| Compound | Symmetry | System | Method | Calculated lowest direct bandgap [eV] |
|---|---|---|---|---|
| cubic perovskite cesium cadmium fluoride | Pm-3m, cubic | uniaxially strained by +2% along [110] | DFT-PBEsol | 4.242 |